Computed values

Within r²SCAN-D4//ωB97X-D3(BJ), an intermediate formed when MoO₂I₂ undergoes gas-phase ligand exchange with TiCl₄ to yield MoO₂ClI and TiCl₃I (spin multiplicity 1, containing both the breaking and the forming bonds) (remark: not checked against measurements) is found to have an enthalpy relative to the separated reactants at 298 K of 38.7 kJ/mol. Within r²SCAN-D4//ωB97X-D3(BJ), the reactant complex of the gas-phase oxidative addition MoHCp(CO)2 + HCl → MoH2CpCl(CO)2 (calculated as a singlet) (remark: not checked against measurements) is found to have an enthalpy relative to the separated reactants at 298 K of -58.5 kJ/mol. Within r²SCAN-D4//ωB97X-D3(BJ), an intermediate of the gas-phase ligand exchange Sc(Me-amd)Cp2 + AlCl3 → Sc(Me-amd)CpCl + AlCpCl2 (singlet, with both the old and the new bonds; Me-amd: N,N'-dimethylacetamidinate) (remark: not checked against measurements) is found to have an enthalpy relative to the separated reactants at 298 K of -91.4 kJ/mol. Within ωB97M-V//ωB97X-D3(BJ), the association complex formed by IrHF₅ and BH₃ in the gas phase before they exchange ligands to yield IrH₂F₄ and BH₂F (total spin 3/2) (remark: not checked against measurements; strong spin-orbit coupling is left out) is found to have an enthalpy relative to the separated reactants at 298 K of -127.4 kJ/mol. the entrance-channel complex of the protolysis IrCl₃(g) + (CH₃)₂NNH₂(g) → Ir(CH₃N(CH₃)NH)Cl₂(g) + HCl(g) (S = 1) was studied in PW6B95-D3(BJ)//ωB97X-D3(BJ) (remark: not checked against measurements; strong spin-orbit coupling is left out), where its enthalpy relative to the separated reactants at 298 K equals -171.3 kJ/mol. Within PBE0-D3(BJ)//ωB97X-D3(BJ), the reactant complex of the gas-phase abstraction Cu(acac)2 + O → Cu(CH3C(O)CHC(CH2)O)(acac) + OH (quartet; acac: acetylacetonate) (remark: not checked against measurements) is found to have an enthalpy relative to the separated reactants at 298 K of -10.0 kJ/mol. Within PW6B95-D3(BJ)//ωB97X-D3(BJ), the association complex formed by In(C₂H₅)₂(CH₃) and Zn(C₂H₅)₂ in the gas phase before they exchange ligands to yield In(C₂H₅)₃ and Zn(C₂H₅)(CH₃) (calculated as a singlet) (remark: not checked against measurements) is found to have an enthalpy relative to the separated reactants at 298 K of -31.9 kJ/mol. the product-side complex of the gas-phase silylation Ta(N(CH₃)₂)5 + SiH₂Cl₂ = Ta(N(CH₃)₂)4(SiHCl₂) + HN(CH₃)₂ (calculated as a singlet) was studied in ωB97M-V//ωB97X-D3(BJ) (remark: not checked against measurements), where its enthalpy relative to the separated reactants at 298 K equals -15.8 kJ/mol. Within PBE0-D3(BJ)//ωB97X-D3(BJ), the reactant complex of the gas-phase protolysis Ta(CH3)2Cl3 + HCl → Ta(CH3)Cl4 + CH4 (singlet) (remark: not checked against measurements) is found to have an enthalpy relative to the separated reactants at 298 K of -13.7 kJ/mol. the precursor complex for the gas-phase NbCl₅ + SiHCl → Nb(SiHCl₂)Cl₄ insertion (calculated as a singlet) was studied in r²SCAN-D4//ωB97X-D3(BJ) (remark: not checked against measurements), where its enthalpy relative to the separated reactants at 298 K equals -109.8 kJ/mol. Within ωB97M-V//ωB97X-D3(BJ), the prereactive complex in the gas-phase abstraction reaction of Ga(C₂H₅)₃ with NH₂ forming Ga(C₂H₄)(C₂H₅)₂ and NH₃ (doublet spin state) (remark: not checked against measurements) is found to have an enthalpy relative to the separated reactants at 298 K of -121.1 kJ/mol. the product complex of the gas-phase silylation Ni(CH2CHCH2)Cp + SiHCl3 → Ni(SiCl3)Cp + CH3CHCH2 (calculated as a singlet) was studied in r²SCAN-D4//ωB97X-D3(BJ) (remark: not checked against measurements), where its enthalpy relative to the separated reactants at 298 K equals -107.8 kJ/mol. the reactant complex of the gas-phase ligand exchange Rh(EtCp)(CO)2 + AlCl3 → RhCl(CO)2 + Al(EtCp)Cl2 (calculated as a singlet) was studied in ωB97M-V//ωB97X-D3(BJ) (remark: not checked against measurements), where its enthalpy relative to the separated reactants at 298 K equals -119.0 kJ/mol. Within PW6B95-D3(BJ)//ωB97X-D3(BJ), the association complex formed by TaBr₅ and SiH₂I₂ in the gas phase before they exchange ligands to yield TaBr₄I and SiH₂BrI (calculated as a singlet) (remark: not checked against measurements) is found to have an enthalpy relative to the separated reactants at 298 K of -29.1 kJ/mol. the product complex of the gas-phase reaction Hf(N(CH3)2)3Cp + SiH(NH2)3 → HfH(N(CH3)2)3 + Si(NH2)3(cyclo[CHCHCHCHCH]) (singlet; second reactant: a molecular model of a hydride on nitride; surface modeled: silicon nitride) was studied in PW6B95-D3(BJ)//ωB97X-D3(BJ) (remark: not checked against measurements), where its enthalpy relative to the separated reactants at 298 K equals 68.3 kJ/mol. Within r²SCAN-D4//ωB97X-D3(BJ), the pre-reaction complex of the gas-phase oxidative addition RhCl₃ + HF → RhHCl₃F (calculated as a singlet) (remark: not checked against measurements; a ground state's spin is unsure) is found to have an enthalpy relative to the separated reactants at 298 K of -46.2 kJ/mol. an intermediate formed when CuI undergoes gas-phase ligand exchange with BCl₃ to yield CuCl and BCl₂I (spin multiplicity 1, containing both the breaking and the forming bonds) was studied in PBE0-D3(BJ)//ωB97X-D3(BJ) (remark: not checked against measurements), where its enthalpy relative to the separated reactants at 298 K equals -32.8 kJ/mol. the reactant complex (RC) of the protolysis Ta(OH)₃F₂(g) + H₂O(g) → Ta(OH)₄F(g) + HF(g) (calculated as a singlet) was studied in r²SCAN-D4//ωB97X-D3(BJ) (remark: not checked against measurements), where its enthalpy relative to the separated reactants at 298 K equals -61.2 kJ/mol. Within ωB97M-V//ωB97X-D3(BJ), the reactant complex of the gas-phase ligand exchange TaH2Cl3 + AlH3 → TaH3Cl2 + AlH2Cl (singlet) (remark: not checked against measurements) is found to have an enthalpy relative to the separated reactants at 298 K of -137.0 kJ/mol. the reactant complex of the gas-phase protolysis Cu(hfac)(cod) + CH3OH → Cu(CH3O)(cod) + Hhfac (singlet; Hhfac: hexafluoroacetylacetone (enol), cod: 1,5-cyclooctadiene, hfac: hexafluoroacetylacetonate) was studied in PW6B95-D3(BJ)//ωB97X-D3(BJ) (remark: not checked against measurements), where its enthalpy relative to the separated reactants at 298 K equals -30.0 kJ/mol. Within PW6B95-D3(BJ)//ωB97X-D3(BJ), the reactant complex of the gas-phase protolysis ScBr2I + HI → ScBrI2 + HBr (singlet) (remark: not checked against measurements) is found to have an enthalpy relative to the separated reactants at 298 K of -59.5 kJ/mol. Within PBE0-D3(BJ)//ωB97X-D3(BJ), the product complex of the gas-phase protolysis Rh(MeCp)(chd) + HI → Rh(chd)I + MeCpH (singlet; MeCpH: 1-methylcyclopentadiene, chd: 1,3-cyclohexadiene) (remark: not checked against measurements) is found to have an enthalpy relative to the separated reactants at 298 K of -54.0 kJ/mol. the post-reaction complex of the ligand exchange MoCl₅ + In(CH₃)₃ → Mo(CH₃)Cl₄ + In(CH₃)₂Cl in the gas phase (doublet spin state) was studied in PBE0-D3(BJ)//ωB97X-D3(BJ) (remark: not checked against measurements), where its enthalpy relative to the separated reactants at 298 K equals -154.2 kJ/mol. the product complex of the gas-phase protolysis TaCp(CO)4 + N2H4 → Ta(NH2NH)(CO)4 + CpH (calculated as a singlet) was studied in r²SCAN-D4//ωB97X-D3(BJ) (remark: not checked against measurements), where its enthalpy relative to the separated reactants at 298 K equals 79.8 kJ/mol.